| crystal | system | theory | remark | result |
|---|---|---|---|---|
| the W adatom on Si-terminated C11b WSi2(112) | top atoms shifted to the lowest form found in the cut's own cell | RPBE + transition-state theory with r2SCAN vibrations | the same calculation in r2SCAN missed its lab check on pure metals' adatoms; its lowest form is W on Si's site plus Si adatom; a lower path may exist; may depend on the cell's size; uses lower magnetic states in which it wasn't relaxed; this form of the face wouldn't be stable in equilibrium | log10 of the defect diffusion coefficient in cm²/s at 300 °C perpendicular to [11-1] -12.8 |
| V_Mo on the Si-terminated C11b MoSi2(101) surface | bulk-truncated surface, most stable termination | r2SCAN + transition-state theory with r2SCAN vibrations | this method missed its lab check on pure metals' adatoms; its lowest form is Si vacancy plus Si on Mo's site; a lower path may exist; may depend on the cell's size; may not be converged with the cell's size; uses lower magnetic states in which it wasn't relaxed; this ideal face wouldn't be stable in equilibrium; an unusually large prefactor, for which the harmonic approximation is untested | log10 of the defect diffusion coefficient in cm²/s at 300 °C perpendicular to [010] -34.3; log10 of the surface diffusion coefficient for mass transport times layer thickness, δD_s in cm³/s, at 100 °C across [010] for the stoichiometric crystal -67.9; log10 of the surface diffusion coefficient for mass transport times layer thickness, δD_s in cm³/s, at 300 °C across [010] for the stoichiometric crystal -46.4; log10 of the surface diffusion coefficient for mass transport times layer thickness, δD_s in cm³/s, at 400 °C across [010] for the stoichiometric crystal -40.5 |
| Si adatom on Ni/Si-terminated δ-Ni2Si(001) | bulk-truncated surface, most stable termination | PBEsol + transition-state theory with r2SCAN vibrations | the same calculation in r2SCAN missed its lab check on pure metals' adatoms; its lowest form is Si on Ni's site plus Ni adatom; this ideal face wouldn't be stable in equilibrium | lg D_defect (D in cm²/s, 300 °C, along [010]) -7.8; log10 surface mass diffusivity δD [cm³/s], stoichiometric crystal, [010] direction, 100 °C -29.5; log10 surface mass diffusivity δD [cm³/s], stoichiometric crystal, [010] direction, 300 °C -22.8; log10 surface mass diffusivity δD [cm³/s], stoichiometric crystal, [010] direction, 400 °C -20.9 |